{"formula": "bare W(110)", "case": "reaction [C2H5O]* + HfI4 → I* + [C2H5O]HfI3 at a full inhibitor layer of ethanol (bound by EtOH → C2H5O* + ½ H2; 6.7 per nm²), 1.48 nm² cell, gas at 10 Pa", "xc": "transition-state theory on r2SCAN+rVV10", "remark": "not checked against measurements; a lower path may exist; from a constrained structure, not a true saddle; the top may be a constrained point on the way into the layer; with estimated vibrations", "k_B T² d ln k/dT for the reaction from the adsorbed state at 250 °C [eV]": 1.19, "log10[k(250 °C)/s⁻¹] for the adsorbed precursor state reacting": 0.6, "log10(k_rev/s⁻¹) at 250 °C": -0.9, "log10 of the reactive sticking coefficient at 250 °C": -12.4}
{"formula": "amorphous SiO2 with 4.1 OH per nm²", "case": "reaction O-H* + Ta(NtBu)(NMe2)3 → O-Ta(NHtBu)(NMe2)3* (Ta(NtBu)(NMe2)3 = (tert-butylimido)tris(dimethylamido)tantalum) at a full inhibitor layer of (dimethylamino)trimethylsilane (bound by SiMe3(NMe2) + H* → SiC3H9* + C2H7N; 2.8 per nm²), 1.45 nm² cell, gas at 10 Pa", "xc": "transition-state theory on ωB97M-V//r2SCAN+rVV10", "remark": "not checked against measurements; one patch of a glass that a learned potential made; the slab has a lower form; with estimated vibrations", "log10[k(250 °C)/s⁻¹] for the adsorbed precursor state reacting": -9.5}
{"formula": "a-HfO₂ with 6.7 F/nm²", "case": "MoO2Cl2 adsorbed on a full inhibitor layer of butanethiol (bound by BuSH + F* → C4H9S* + HF; 4.2 per nm²), surface cell area 1.19 nm²", "xc": "transition-state theory on optB88-vdW//r2SCAN+rVV10", "remark": "not checked against measurements; one patch of a glass that a learned potential made; the slab has a lower form; with estimated vibrations", "activation energy for molecular desorption from the Arrhenius equation at 400 °C [eV]": 0.90, "log10 of the molecular desorption rate constant in s⁻¹ at 250 °C": 9.3, "log10 of the molecular desorption rate constant in s⁻¹ at 400 °C": 11.2, "log10 of the molecular desorption rate constant in s⁻¹ at 550 °C": 12.5}
{"formula": "clean Ru(0001)", "case": "reaction [C3H4F3S]* + Hf(NMe2)4 → NMe2* + [C3H4F3S]Hf(NMe2)3 (Hf(NMe2)4 = tetrakis(dimethylamido)hafnium) at a full inhibitor layer of CF3C2H4SH (bound by CF3C2H4SH → C3H4SF3* + ½ H2; 5.7 per nm²), less one molecule per cell,, 1.57 nm² slab cell, gas phase at 10 Pa", "xc": "transition-state theory on rev-vdW-DF2//r2SCAN+rVV10", "remark": "not checked against measurements; a surface atom is drawn up, over an unknown barrier; from a constrained structure, not a true saddle; the reference layer relaxed to a lower form; with estimated vibrations", "log10[k(250 °C)/s⁻¹] for the adsorbed precursor state reacting": -46.0}
{"formula": "clean Cu(111)", "case": "reaction CoCp(CO)2 → Co(C5H5)(CO)* + CO* (CoCp(CO)2 = dicarbonyl(cyclopentadienyl)cobalt) at a full inhibitor layer of acetylacetone (enol) (bound by Hacac → C5H7O2* + ½ H2; 2.7 per nm²), less one molecule per cell,, 1.48 nm² slab cell, gas phase at 10 Pa", "xc": "transition-state theory on optB88-vdW//r2SCAN+rVV10", "remark": "not checked against measurements; an unconfirmed saddle; the inhibitors move aside, over an unknown barrier; with estimated vibrations", "k_B T² d ln k/dT for the reaction from the adsorbed state at 250 °C [eV]": 0.32, "log10[k(250 °C)/s⁻¹] for the adsorbed precursor state reacting": 10.0, "log10(k_rev/s⁻¹) at 250 °C": 9.7, "lg(r_f / s⁻¹) per site, reverse reaction excluded, T = 250 °C": 4.2}
{"formula": "bare TiN(100)", "case": "H2 adsorbed on a full inhibitor layer of octylphosphonic acid (bound by OctPO3H2 → PC8H18O3* + ½ H2; 5.0 per nm²), 1.78 nm² cell", "xc": "optB88-vdW//r2SCAN+rVV10", "remark": "r2SCAN+rVV10 missed its lab check on layers' densities and losses", "energy of molecular adsorption, with negative values meaning bound [eV]": -0.08}